compound	symmetry	case	method	remark	result
one Zr atom on free-standing graphene with a six-atom hole (one ring) whose 6 rim atoms are replaced by O	-	where it lands	r2SCAN+rVV10	the spin state depends on the k-mesh	Hirshfeld spin moment of Zr 2.69 μB; total spin moment M_tot 2.17 μB
diamond-cubic Ge	Fd-3m	N on Ge's site next to a vacancy of Ge, at the measured lattice, charge -3, atom: Ge with 5 Ge at 2.49 to 3.21 Å, 2.0 Å from the defect	HSE06 ΔSCF on r2SCAN geometries	such values missed their lab check; one k-point can split like atoms by about 0.3 eV	ΔBE(Ge 2p) vs. defect-free bulk -1.27 eV
tetragonal ZrO2:Sn (P42/nmc, Sn at 18.8% of cations)	-	stress-free, one quasi-random Zr26Sn6O64 cell	r2SCAN+rVV10	not checked against measurements	min(a_pc, b_pc, c_pc) 5.086 Å; pseudocubic lattice parameter b_pc, with a_pc ≤ b_pc ≤ c_pc 5.088 Å; max(a_pc, b_pc, c_pc) 5.256 Å
Ru (0001), bare	-	reaction HfCl4 → HfCl3* + Cl* at a full inhibitor layer of 1,3-dimethylimidazol-2-ylidene (bound by IMe → C5H7N2* + ½ H2; 3.8 per nm²), 1.57 nm² cell, gas at 10 Pa	transition-state theory on r2SCAN+rVV10	not checked against measurements; an unconfirmed saddle; with estimated vibrations	Arrhenius activation energy of the reaction from the adsorbed state at 250 °C 1.75 eV; base-10 logarithm of the Arrhenius A factor for reaction from the adsorbed precursor state in s⁻¹ at 250 °C 12.0; log10 of the first-order rate constant for reaction of the adsorbed species, in s⁻¹, at 250 °C -4.8; log10 of the reverse rate constant in s⁻¹ at 250 °C 6.3; log10(forward TOF / s⁻¹) at 250 °C, without the back reaction -13.3
a free-standing (100) film of 8 cation layers cut from tetragonal (P42/nmc) HfO2	-	indexed on a 3.6 × 3.6 × 5.2 Å cell, with 3 × (O replaced by NH) on each face per 37 Å² cell	r2SCAN+rVV10	not checked against measurements; it may have no barrier to the lower form; sensitive to the arrangement of H; only metastable	absolute vacuum-level difference between the two surfaces 0.00 eV
amorphous Al2O3 with 7.2 OH per nm²	-	reaction Mo(CO)6 → Mo(CO)5* + CO at a full inhibitor layer of isopropanol (bound by iPrOH + OH* → C3H7O* + H2O; 3.6 per nm²), 1.11 nm² cell	ωB97M-V//r2SCAN+rVV10	not checked against measurements; a surface atom is drawn up, over an unknown barrier; from a constrained structure, not a true saddle; one patch of a glass that a learned potential made; the slab has a lower form	energy of the transition state with respect to the separated reactants 4.01 eV; E_TS − E_IS, with the adsorbed state as initial state (IS) 4.59 eV
Sn-alloyed CaTiO3 perovskite with 1 Sn on the Ti sublattice per 8 formula units	-	stress-free, space group P1, pseudocubic axes a ≤ b ≤ c	LDA	the same calculation in r2SCAN+rVV10 missed its lab check; functionals disagree on how polar it is	soft-mode wavenumber along a 57 cm-1; polar soft-mode frequency ω_SM along b 22 cm-1; frequency of the soft mode polarized along c 22 cm-1; fraction of the a-axis ionic permittivity due to the soft mode 0.25; soft-mode share of the b-axis lattice permittivity 0.57; relative weight of the soft mode in the phonon part of the permittivity (E ∥ c) 0.88
reaction TaI5* + SiH3* → TaI4* + SiH3I* on the Si-terminated TaSi2(10-12) surface	-	-	harmonic transition-state theory on optB88-vdW//rev-vdW-DF2	the same calculation in rev-vdW-DF2 missed its lab check on barriers; close to its periodic image, so may depend on the cell's size; the barrier may be far too high, as the path may not begin at the reactant's lowest pose; further bonds break past the saddle	log10 of the forward rate constant in s⁻¹ at 200 °C, per site at unit coverages 2.4; log10 of the forward rate constant in s⁻¹ at 300 °C, per site at unit coverages 4.3; log10 of the forward rate constant in s⁻¹ at 400 °C, per site at unit coverages 5.6; log₁₀(k_−1/s⁻¹), reverse step, per site with θ = 1 for each reacting adsorbate, T = 300 °C 3.4
the gas-phase reaction CrO2H2 → CrO2H + H	-	-	a collision-limit estimate on ωB97M-V//PBE0-D3(BJ)	not checked against measurements	log10 of the upper-bound first-order rate constant (s⁻¹) in the high-pressure limit at 200 °C -5.9; log10 of the upper-bound first-order rate constant (s⁻¹) in the high-pressure limit at 300 °C -1.9; log10 of the upper-bound first-order rate constant (s⁻¹) in the high-pressure limit at 400 °C 0.9
amorphous InGaZnO4 with an amorphous Al2O3 overlayer	-	Al atom (bonded to 5 O at 1.75 to 2.18 Å; 0.1 Å into the amorphous InGaZnO4 from the interface) in a stack	HSE06 ΔSCF	atoms' shifts narrowly missed their lab check; one small model of the interface; the frozen core made Al's shifts 12% off in test molecules; the band offset between the layers probably has the wrong sign	E_B − ⟨E_B⟩ for Al 2p (average taken inside the amorphous Al2O3) -0.97 eV
gas-phase dissociative electron attachment e⁻ + iPrNH2 → iPr⁻ + NH2	-	parent molecule: isopropylamine	r2SCAN-D4//ωB97X-D3(BJ)	not checked against measurements	0 K thermochemical limit for the reaction 3.64 eV
amorphous hydrogenated silicon nitride (SiN:H) with 20 atomic percent hydrogen (simulation cell Si44N62H26)	-	one Ar atom, at one cell's lowest site, centred 2.05 Å from the nearest atom of the undisturbed glass, closest contact Ar to H 2.28 Å	rev-vdW-DF2 on r2SCAN+rVV10 geometries	not checked against measurements; the glass is a bond-switching model	insertion energy (from the gas phase, negative when bound) 0.55 eV
amorphous In-Ga-Zn oxide (In:Ga:Zn = 1:1:2)	-	In atom (bonded to 6 O at 2.11 to 2.48 Å), defect-free, quenched sample 6	LAK on r2SCAN geometries	such values missed their lab check, which had only other elements; a learned potential made the glass	¹¹⁵In nuclear quadrupole coupling constant (C_Q) 200 MHz
amorphous mixed oxide of indium, gallium and zinc in the atomic proportions 1:2:1	-	Ga atom (bonded to 4 O; 3.73 Å from the defect) at an O vacancy (charge 0; the missing O was bonded to 1 In, 2 Ga and 1 Zn; nearest metals In at 1.4 Å, Ga at 1.8 Å, Zn at 2.5 Å, Ga at 2.5 Å and Ga at 3.5 Å)	HSE06 on r2SCAN geometries	such values missed their lab check; a learned potential made the glass; the sign means little, as η is near 1	C_Q(⁷¹Ga) -23.2 MHz
one excess H2O in molecular or dissociated (2 OH) form in a-InGaZnO (In/Ga/Zn = 3/1/2)	-	at a site beside a void where it rests at charge 0 as two hydroxyls, with O bonded to Ga at 2.10 Å, In at 2.31 Å, In at 2.42 Å, and O bonded to Ga at 1.93 Å, In at 2.12 Å, Zn at 2.40 Å, Fermi level at the conduction band minimum, against water vapour	r2SCAN	a learned potential made the glass; not checked against measurements, and a related check on crystals missed; without dispersion; one site in one model; includes a lasting rearrangement of the glass	defect formation energy, q = 0 -1.32 eV
formation of Ir(CO)3 and HCl from IrCl(CO)3 and a free H atom via gas-phase abstraction	-	-	transition-state theory with Eckart tunneling on ωB97M-V//ωB97X-D3(BJ)	not checked against measurements; overstated, as the saddle lies below the reactants; strong spin-orbit coupling is left out	log10 of the high-pressure-limit rate constant (cm³ molecule⁻¹ s⁻¹) at 100 °C -8.7; log10 of the high-pressure-limit rate constant (cm³ molecule⁻¹ s⁻¹) at 200 °C -8.7; log10 of the high-pressure-limit rate constant (cm³ molecule⁻¹ s⁻¹) at 300 °C -8.9; log10 of the high-pressure-limit rate constant (cm³ molecule⁻¹ s⁻¹) at 400 °C -9.0